Computed values

Pb5Mg2S4Se3 in #8, Se-site P (site 2 of 3), substituted fraction x = 1/9
functional: DFT-r2SCAN
ΔE_sub: 2.15 eV

MgBaS2 in #59
functional: DFT-HSE06
calculated energy band gap: 3.23 eV

CdHg4S2Se3 in Imm2, (100) surface, 8.5 Å film
functional: SOGGA
E_vac − E_CBM: 4.70 eV

Ti2FeSi2 in #127, (100) surface, 9.0 Å thick film
functional: PBEsol+DMFT
largest long-lived d-shell local moment in the paramagnetic state: 1.151 Bohr magnetons
largest unscreened (instantaneous) d-shell local moment: 2.107 Bohr magnetons
quasiparticle mass renormalization: 2.161

γ-Nb4N3 in #139
functional: MS-B86bl
DOS within ~0.4 eV of EF: 0.389 states/eV per atom

SnGe4SiN8 in #216, neutral O in an interstitial position, supercell of 28 atoms
functional: DFT-HSE06
calculated largest Eg near the Fermi energy: 2.543 eV
calculated HOMO-LUMO gap: 2.543 eV

Ga2Ir4SrGe4 in #121, (001) surface, 13.4 Å thick film
functional: DFT-HSE06
calculated energy band gap: 0.00 eV

HfVS2Te2 in P2/m, sheet, 2 layers
functional: DFT (LDA)
net magnetic moment μ: 0.19 μ_B/atom

BeAg2SiSe4 in I-4
functional: WC
electron band mass: 0.13 mₑ

Ta3Mo3CN3 in P4mm, V substituting for Mo (next to 2 N), 1 in 12
functional: r2SCAN+SOC
remark: doubtful: it includes the strain energy of another functional's geometry
ΔE_sub: -0.37 eV

Zn2Cd3SSe4 in #8, neutral interstitial Zn, 30-site supercell, all Δμ = 0 relative to the elemental phases
functional: PET-OMat-S (machine-learned potential)
formation enthalpy: 1.93 eV

Cr5Te6Se2 in C2/m, Co substituting for Cr (next to 1 Cr, 1 Se and 5 Te), 1 in 10
functional: DFT (LDA)
DOS within ~0.4 eV of EF: 0.513 states/eV per atom
degree of spin polarisation around EF: 51.83 %
net magnetic moment of the simulation cell (spin only): 25.75 Bohr magnetons
maximum local spin moment: 3.430 Bohr magnetons

Ga6Te3SeS2 in #8, two-dimensional structure, layer count 2
functional: r2SCAN+D3(BJ)
cleaving energy: 0.24 J m⁻²

Sc3Si5 in #157
functional: DFT (LDA)
DOS within ~0.4 eV of EF: 0.370 states/eV per atom

NiO2 in #166, two-dimensional structure, 1 layer thick
functional: r2SCAN+D3(BJ)
hole effective mass (harmonic mean over directions): 3.707 mₑ

CoAgF4 in #65, (010) surface, 10.9 Å thick film
functional: DFT-HSE06
remark: not the ground state
E_vac − E_CBM: 5.92 eV